First-principles data

Within r2SCAN meta-GGA, Ge4Si5O18 [C2/c] is found to have a static permittivity of 5.